{"formula": "CaInBi2", "sg": "P4/mmm, No. 123", "xc": "r2SCAN+rVV10", "occupation n_5s per In atom": 1.6, "occupied In 5s band center relative to the Fermi level [eV]": -4.79, "occupation n_5p per In atom": 1.9, "occupation n_6s per Bi atom": 1.8, "occupied Bi 6s band center relative to the Fermi level [eV]": -10.92, "occupation n_6p per Bi atom": 3.5}
{"formula": "Tl3ZnBr5", "sg": "I4/mcm, No. 140", "xc": "DFT-HSE06", "calculated band gap Eg [eV]": 3.69}
{"formula": "CoMn2Fe3(PO4)6", "sg": "P1, No. 1", "xc": "r2SCAN+U shifted to the HSE06 gap", "long-wavelength index of refraction": 1.93, "high-frequency dielectric constant": 3.74, "index of refraction n for 589 nm light": 2.13, "long-wavelength refractive-index anisotropy": 0.227, "optical birefringence at 589 nm": 0.411, "direct absorption onset at α = 1 μm⁻¹ [eV]": 2.36}
{"formula": "Zr6NiP2", "sg": "P-62m, No. 189", "xc": "DFT-r2SCAN", "interband part of Im ε(ω) at a photon energy of 0.5 eV": 71, "interband part of Im ε(ω) at a photon energy of 0.75 eV": 38, "interband part of Im ε(ω) at a photon energy of 1 eV": 34, "interband part of Im ε(ω) at a photon energy of 1.25 eV": 35, "interband part of Im ε(ω) at a photon energy of 1.5 eV": 31, "interband part of Im ε(ω) at a photon energy of 2 eV": 21}
{"formula": "Pd9ZnSb2", "sg": "P4/mmm", "case": "121Sb Mössbauer spectrum", "xc": "DFT-r2SCAN", "Sb Mössbauer isomer shift with respect to InSb [mm/s]": 0.39, "Sb quadrupole interaction eQV_zz [mm/s]": -0.27, "Vzz at the Sb nucleus [×10²¹ V/m²]": 0.62, "electric field gradient asymmetry η at the antimony nucleus": 0.00}
{"formula": "NdTaO4", "sg": "C2/c, No. 15", "xc": "DFT-r2SCAN", "hole effective mass at 2° from the normal to the ab plane [m_0]": 1.1, "hole mass 2° off the a-axis [m_0]": 3.0, "effective mass of holes in the b direction [m_0]": 5.8}
{"formula": "SrSiF", "sg": "R-3m, No. 166", "xc": "r2SCAN with spin–orbit coupling", "r2SCAN gap with SOC [eV]": 1.14}
{"formula": "Na2CoAuO4", "sg": "Amm2", "xc": "DFT-HSE06", "calculated band gap Eg [eV]": 3.53}